Computed values

Cs₂NaP₃O₉ (R3) by r2SCAN -> clamped-ion permittivity ε∞ computed with the r2SCAN functional 2.31
Ti₄VC₅ (I4/m), (001) surface plane by r2SCAN -> specific surface energy 1.59 J/m²
Mg2W3O8 (Cm) by r2SCAN -> ΔEf -2.35 eV atom⁻¹
ordered K₀.₅Na₀.₅Au₂ (F4̄3m) by r2SCAN -> ΔEf -0.36 eV atom⁻¹
MoBO₃ (R3̄c), temperature: 300 by r2SCAN -> relative weight of four-phonon processes in the scattering of heat-conducting phonons at 300 K (r2SCAN Boltzmann transport) 3.2 %, cutoff MFP giving half of the total lattice thermal conductivity at 300 K by the BTE with the r2SCAN meta-GGA 79.7 nm
Be₂SiO₄ (I4̄), temperature: 300 by r2SCAN -> κph ∥ c (300 K, BTE, r2SCAN) 78.00 W m⁻¹ K⁻¹
NiTa₂O₆ (Pbcn) by r2SCANh -> net magnetic moment μ 0.00 Bohr magnetons per atom
In6S7 (Pmmn) by r2SCAN -> net magnetic moment μ 0.00 Bohr magnetons per atom
As₂S₃ (R3c), temperature: 600, bands: hse06, doping: 21 by Boltzmann transport at a constant relaxation time (r2SCAN's bands fitted to HSE06's, with spin-orbit coupling) -> n-type Seebeck coefficient S (CRTA, n = 10²¹ cm⁻³, T = 600 K) -164 μV K⁻¹, conductivity effective mass m*c at 600 K for an electron concentration of 10²¹ cm⁻³ 1.32 mₑ, Fermi surface complexity factor at an electron concentration of 10²¹ cm⁻³ and 600 K 4.3, n-type PF_max (600 K, τ = 10 fs) 57.3 μW/(cm K²), peak thermoelectric power factor (PF) for electrons along the most favorable axis at 600 K with a constant relaxation time of 10 fs 57.4 μW/(cm K²), n-type PF_best/PF_worst at 600 K and the optimal doping for the best axis 1.0
Sr2YO3 (Immm) by r2SCAN+rVV10 -> density 5.55 g/cm^3, formation energy with respect to competing phases 131 meV atom⁻¹, crystal binding energy relative to isolated atoms 5.83 eV atom⁻¹, N(EF) 0.22 per eV per atom
Cs₄ZnBeSn₂Te₈ (Cc) by r2SCAN -> shear modulus G 8 GPa, modulus of elasticity in tension 21 GPa
ScW₂C₃ (P6₃/mmc) by PBEsol -> K0 297 GPa